Simulation summary

C3IN [P21/m], on the lattice of C3BrN | PET-OMAD-S+D3(BJ) (machine-learned potential) (remark: without LO-TO splitting) | top zone-centre optical mode 2278 cm-1
Sr₃Mg₃N₂Sb₂ [Fmmm] | r²SCAN | mean atomic volume 22.3 Å3/atom
Ba₂CuAu [P6₃/mmc], +0.75% uniaxial strain along [1-100] | HSE06 | mean atomic volume 39.3 Å3/atom
RbCdInF₆ [P312] | PBEsol | lowest zone-center optical phonon frequency (negative if imaginary) 66.32 cm-1 | average electronic part of the relative permittivity 2.103 | direction-averaged n(0) 1.450 | linear birefringence (e-ray index minus o-ray index) -0.071
Ba₂SrNb₂O₈ [R3̄m] | PBEsol | lowest zone-center optical phonon frequency (negative if imaginary) -59.65 cm-1 | average electronic part of the relative permittivity 3.841 | direction-averaged n(0) 1.960 | linear birefringence (e-ray index minus o-ray index) 0.051
Ga8TeSe7 [P3m1], -0.75% uniaxial strain along [11-20] | rVV10 | total energy per atom referenced to zero strain 0.354 meV atom⁻¹ | σ (uniaxial, tension positive) -0.575 GPa
BaIrCuZn [R3m] | r²SCAN | average DOS within approximately ±0.2 eV of the Fermi level 0.470 states/eV per atom | average electron speed at the Fermi level 4.756 10⁵ m/s | G_H 24.96 GPa | modulus of elasticity (Hill average) 66.90 GPa | elastic stiffness c11 150.3 GPa | elastic stiffness c12 75.65 GPa
BeHg₄Se₅ [I4̄] | PET-OMAD-S (machine-learned potential) | mean atomic volume 25.7 Å3/atom